Calculated properties

Compound	Space group	Case	Functional	Remark	Result
In6PAs5	P3m1	-2.4% isotropic strain within the (0001) plane	PET-OMAD-S (machine-learned potential)	-	energy difference ΔE with respect to the unstrained lattice 11.57 meV/atom; mean in-plane stress (negative in compression) -2.867 GPa
Nb2Mo2Se5S	Pm	+2.4% isotropic strain within the (001) plane	PET-OMAD-S (machine-learned potential)	-	energy difference ΔE with respect to the unstrained lattice 8.476 meV/atom; mean in-plane stress (negative in compression) 3.015 GPa
Zn2GeSiN4	P21	+4.5% biaxial strain in the (100) plane, other dimensions held	DFT (PBE)	-	energy difference ΔE with respect to the unstrained lattice 54.13 meV/atom; mean in-plane stress (negative in compression) 15.78 GPa
FeSe	-	sheet, -0.8% biaxial strain in its plane	PET-OMat-S (machine-learned potential)	-	energy difference ΔE with respect to the unstrained lattice 1.008 meV/atom; mean in-plane 2D stress (positive = tensile) -0.631 N/m
Pb2TiHfO6	Pmm2	-3% biaxial strain in the (001) plane, other dimensions held	optB88-vdW	-	energy difference ΔE with respect to the unstrained lattice 30.18 meV/atom; mean in-plane stress (negative in compression) -12.43 GPa
CsRbPtI6	F-43m	-2.4% biaxial strain in the (111) plane	revTPSS	-	energy difference ΔE with respect to the unstrained lattice 3.490 meV/atom; mean in-plane stress (negative in compression) -0.586 GPa
SrTaNb2O6	Amm2	+1.6% uniaxial strain along [001], other dimensions held	DFT-LDA	doubtful	energy difference ΔE with respect to the unstrained lattice 3.023 meV/atom
antifluorite Li2O	-	-0.8% isotropic strain within the (111) plane	r2SCAN meta-GGA	-	energy difference ΔE with respect to the unstrained lattice 0.749 meV/atom; mean in-plane stress (negative in compression) -1.676 GPa
CuAu-ordered In0.5Ga0.5Sb	P-4m2	+5.4% [100]/[001] shear strain	MACE-MPA-0 (machine-learned potential)	-	energy difference ΔE with respect to the unstrained lattice 8.689 meV/atom; τ 1.558 GPa
β-Ga2O3	C2/m	+2% biaxial strain in the (001) plane	MACE-MPA-0 (machine-learned potential)	-	energy difference ΔE with respect to the unstrained lattice 8.339 meV/atom; mean in-plane stress (negative in compression) 5.985 GPa
ZrNF	F-43m	under uniaxial strain of +0.5% in the [001] direction	DFT (PBEsol)	-	energy difference ΔE with respect to the unstrained lattice 0.281 meV/atom; longitudinal stress in uniaxial tension (+) or compression (−) 1.984 GPa
Zn2SiO4 phase II	-	+1.5% equibiaxial strain in (001), other strain components zero	r2SCAN meta-GGA	-	energy difference ΔE with respect to the unstrained lattice 4.703 meV/atom; mean in-plane stress (negative in compression) 4.575 GPa
MgScPtSi	P63mc	under uniaxial strain of -3% in the [1-100] direction	PET-MAD-S 1.6 (machine-learned potential)	-	energy difference ΔE with respect to the unstrained lattice 7.963 meV/atom; longitudinal stress in uniaxial tension (+) or compression (−) -4.958 GPa
NaCl-type SrTe	-	under uniaxial strain of -2.4% in the [001] direction	SevenNet-0 (machine-learned potential)	-	energy difference ΔE with respect to the unstrained lattice 4.102 meV/atom; longitudinal stress in uniaxial tension (+) or compression (−) -1.513 GPa
ZnSiN2	R3m	under uniaxial strain of -2.25% in the [11-20] direction, other dimensions fixed	PET-OMAD-S (machine-learned potential)	-	energy difference ΔE with respect to the unstrained lattice 5.644 meV/atom; longitudinal stress in uniaxial tension (+) or compression (−) -7.749 GPa
In2GeSiO7	Cm	+1.6% isotropic strain within the (001) plane	MACE-MPA-0 (machine-learned potential)	-	energy difference ΔE with respect to the unstrained lattice 3.351 meV/atom; mean in-plane stress (negative in compression) 2.589 GPa
Ti3Fe5	Im-3m	-1% isotropic strain within the (001) plane	EAM (force field)	-	energy difference ΔE with respect to the unstrained lattice 1.321 meV/atom; mean in-plane stress (negative in compression) -1.569 GPa
2H-InAs	-	+1% isotropic strain within the (0001) plane	GFN1-xTB (tight binding)	-	energy difference ΔE with respect to the unstrained lattice 1.544 meV/atom; mean in-plane stress (negative in compression) 0.883 GPa
Ba3AlAs3	Cmce	+4.5% biaxial strain in the (001) plane	DFT (PBEsol)	doubtful	energy difference ΔE with respect to the unstrained lattice 29.50 meV/atom
Ba2ZrTiO6	P4/mmm	under uniaxial strain of +0.8% in the [110] direction	r2SCAN meta-GGA	-	energy difference ΔE with respect to the unstrained lattice 0.648 meV/atom; longitudinal stress in uniaxial tension (+) or compression (−) 2.095 GPa
BaSrHf2O6	P4/mmm	+2% equibiaxial strain in (100), other strain components zero	PET-OMat-S (machine-learned potential)	-	energy difference ΔE with respect to the unstrained lattice 13.51 meV/atom; mean in-plane stress (negative in compression) 7.059 GPa
Ru2Ni	P4/nmm	+2% isotropic strain within the (100) plane	PET-MAD-S 1.6 (machine-learned potential)	-	energy difference ΔE with respect to the unstrained lattice 13.87 meV/atom; mean in-plane stress (negative in compression) 8.720 GPa
vacancy-ordered double perovskite Cs2PtI6	-	+2.4% equibiaxial strain in (001), other strain components zero	r2SCAN meta-GGA	-	energy difference ΔE with respect to the unstrained lattice 2.972 meV/atom; mean in-plane stress (negative in compression) 0.460 GPa
ordered Zr0.25Ti0.75O2	P-4m2	under uniaxial strain of -1.5% in the [001] direction	DFT (PBE)	-	energy difference ΔE with respect to the unstrained lattice 1.082 meV/atom; longitudinal stress in uniaxial tension (+) or compression (−) -1.803 GPa
ordered Hf0.5Ti0.5O2	P-421m	-2.4% equibiaxial strain in (110), other strain components zero	DFT (PBE)	doubtful	energy difference ΔE with respect to the unstrained lattice 26.70 meV/atom
Fe3Co3Ni4	P4mm	under uniaxial strain of -2% in the [001] direction	MEAM (force field)	-	energy difference ΔE with respect to the unstrained lattice 3.051 meV/atom; longitudinal stress in uniaxial tension (+) or compression (−) -4.226 GPa
Zr2AgC	P63/mmc	+0.5% isotropic strain within the (0001) plane	PET-OMat-S (machine-learned potential)	-	energy difference ΔE with respect to the unstrained lattice 0.567 meV/atom; mean in-plane stress (negative in compression) 1.037 GPa
Au3Cu4	Imm2	-2% biaxial strain in the (001) plane	EAM (force field)	doubtful: it relaxed to a cell whose proportions differ from the given one's by over 8%	energy difference ΔE with respect to the unstrained lattice 6.240 meV/atom; mean in-plane stress (negative in compression) -3.515 GPa
YScInN3	P3m1	+1.5% shear strain between [11-20] and [1-100]	PET-OMat-S (machine-learned potential)	-	energy difference ΔE with respect to the unstrained lattice 1.011 meV/atom; τ 1.636 GPa
SrCaTiO4	I4mm	-2% isotropic strain within the (001) plane	SevenNet-0 (machine-learned potential)	-	energy difference ΔE with respect to the unstrained lattice 8.367 meV/atom; mean in-plane stress (negative in compression) -5.224 GPa
stannite Cu2CdSnSe4	-	+2% isotropic strain within the (001) plane	CHGNet 0.3.0 (machine-learned potential)	-	energy difference ΔE with respect to the unstrained lattice 0.686 meV/atom; mean in-plane stress (negative in compression) 0.271 GPa
Cu2InGaO4	P-6m2	under uniaxial strain of +1.5% in the [0001] direction, other dimensions fixed	DFT (PBE)	-	energy difference ΔE with respect to the unstrained lattice 3.223 meV/atom; longitudinal stress in uniaxial tension (+) or compression (−) 5.313 GPa